Simulation summary

Crystal  Space group  Case  Method  Theoretical direct band gap [eV]
orthorhombic CsPbBr3  -  (010) facet, film 6.8 angstroms in thickness  HSE06 hybrid DFT  4.423
Ba5P4  Pnma, No. 62  (100) facet, film 8.3 angstroms in thickness  HSE06 hybrid DFT  0.992